At the MS-B86bl level, NiAs-type scandium monotelluride [P6₃/mmc] shows a volume per atom of 26 A^3/atom.
According to GGA-PBEsol, SrGe₂S₃ [P-3m1] has a lowest optical-branch frequency at the BZ center (negative for an imaginary mode) of -51.73 1/cm.